## Nb8As5P2Se (P1, No. 1), closely spaced impurity pair
r2SCAN meta-GGA results
remark: doubtful: it includes the strain energy of another functional's geometry
pair binding energy (negative = bound): 0.040 eV

## nickeline (NiAs) (P63/mmc)
DFT (PBEsol) results
DOS near E_F (about ±0.2 eV): 0.604 states/eV per atom

## L12 AgPt3, (111) facet, 6.8 Å slab
r2SCAN+rVV10 results
DOS near E_F (about ±0.2 eV): 1.040 states/eV per atom

## Ge3Si3N8 (P-6, No. 174), Al on the Si site, 1 in every 6 substituted
DFT (PBE) results
remark: doubtful: the moment doesn't fit the electron count, so bands are partly filled on this k-mesh
calculated width of the largest electronic gap close to E_F: 3.094 eV
calculated energy gap between occupied and unoccupied states: 0.000 eV

## 2H-MoTe2, two-dimensional crystal, 2L
rev-vdW-DF2 results
energy of cleavage: 0.38 J m-2

## Mo2S3Te, two-dimensional crystal
DFT (PBE) results
calculated band gap: 1.37 eV

## rock-salt NaF (Fm-3m), neutral H interstitial, 32-atom cell
HSE06@PBE results
calculated energy gap between occupied and unoccupied states: 4.211 eV
total spin magnetic moment of the cell: 1 μB
maximum atom-resolved spin moment: 0.250 μB

## Si5C4Ge (I-4, No. 82), neutral H at an interstitial site, pure-element reservoirs, 40-atom supercell
DFT (PBE) results
formation energy: 1.75 eV

## IrNi3 (R-3m, No. 166), (11-20) facet, 7.8 Å slab
optB88-vdW results
electron work function: 4.52 eV

## ZrTaC2 (R-3m, No. 166), (10-10) facet, 3.7 Å slab
DFT (PBE) results
remark: doubtful: it includes the strain energy of another functional's geometry
surface energy: 2.83 J m-2

## RuRh (P-6m2, No. 187), (11-20) facet, 5.4 Å slab
DFT (PBEsol) results
surface energy: 3.33 J m-2

## InGa4N5 (I-4), C substituting for N (next to 4 Ga), 1 in 15
DFT (PBEsol) results
remark: doubtful
substitutional energy: 3.59 eV

## TiVO4 (Cmmm, No. 65)
DFT (PBEsol) results
length of lattice vector a: 6.441 Å
b: 6.502 Å
c lattice constant: 2.877 Å

## C, two-dimensional crystal
SCAN results
electron work function: 4.26 eV

## CrVO4 (I4_1md, No. 109), (110) facet, 9.1 Å slab
DFT (PBE) results
surface energy: 0.51 J m-2

## LiCuCl2 (P3m1, No. 156)
PET-OMat-S+D3(BJ) (machine-learned potential) results
volume: 19.1 A^3/atom